Calculated properties

| Crystal | Space group | System | Theory | Remark | Surface energy [J/m2] |
|---|---|---|---|---|---|
| ScHf intermetallic | P-6m2, #187 | (10-13) slab | r2SCAN | - | 1.7 |
| In2BiP | I-42d | (001) surface | r2SCAN+rVV10 | - | 0.7 |
| zirconium cobalt phosphide ZrCoP | Pnma, #62 | (1 1 2) slab, without spin polarization | PBEsol | - | 2.3 |
| ZrIrSi | Pnma | (101) surface | r2SCAN | - | 2.2 |
| calcium boride CaB4 | P4/mbm, #127 | (1 0 1) slab | r2SCAN+rVV10 | - | 2.3 |
| Ag5Al4 intermetallic | P-1, #2 | (1 1 -2) slab | r2SCAN | - | 0.9 |
| europium mercury oxide Eu3HgO | Pm-3m, #221 | (2 2 1) slab | r2SCAN+rVV10 | - | 0.9 |
| Ag3BiTe4 | C2/m | (100) surface | r2SCAN+rVV10 | - | 0.4 |
| wurtzite-derived BeSiN2 | - | (0 1 0) slab | r2SCAN | - | 2.6 |
| EuAu2Hg | Cmcm | (110) surface | r2SCAN | - | 0.5 |
| FeNi3Be2 intermetallic | P4/mmm, #123 | (1 0 3) slab | r2SCAN | - | 2.5 |
| Ti3MoRe2 intermetallic | Cmmm, #65 | (1 2 0) slab | r2SCAN | - | 2.7 |
| BiMg2O2(PO4) | Cmcm, #63 | (1 1 1) slab | r2SCAN+rVV10 | - | 1.1 |
| RhNb31N32 | Pm-3m | (100) surface | r2SCAN | perhaps lowered by a distortion | 1.1 |
| CuSbSe | Pnma | (201) surface | r2SCAN | - | 0.4 |
| Ni2C6P2O9 | P-43m, #215 | (1 0 0) slab, without spin polarization | r2SCAN+rVV10 | - | 0.1 |